Calculated properties

[r²SCAN+rVV10] amorphous TiO2 with 4.1×10¹⁴ OH/cm², tricarbonyl(1,3-cyclohexadiene)ruthenium adsorbed, 1.46 nm² cell (remark: one patch of a glass that a learned potential made): shortest distance from the molecule's O to the surface's H = 2.06 Å, net Bader charge of the adsorbed molecule = 0.01 e
[r²SCAN+rVV10] a-Si3N4 with an areal density of 4.3 per nm² for NH2 and 4.3 per nm² for NH, MoO2Br2 adsorbed on a full inhibitor layer of acetic acid (bound by AcOH + NH2* → C2H3O2* + NH3; 4.3 per nm²), 1.16 nm² cell (remark: one patch of a glass that a learned potential made; the slab has a lower form): shortest distance from the molecule's O to the surface's H = 2.04 Å, shortest distance from the molecule's Mo to the surface's N = 2.25 Å, height of the precursor's Mo above the undisturbed layer's top heavy atom = -0.9 Å, net Bader charge of the adsorbed molecule = -0.20 e
[r²SCAN+rVV10] methylated amorphous SiO2 with 2.8 × 10¹⁴ Si-CH3/cm² and 1.4 × 10¹⁴ OH/cm² (SiOCH model), pivalic acid adsorbed, 1.45 nm² cell (remark: one patch of a glass that a learned potential made; the slab may have a lower form): shortest distance from the molecule's O to the surface's H = 1.71 Å, shortest distance from the molecule's H to the surface's O = 2.11 Å, net Bader charge of the adsorbed molecule = 0.02 e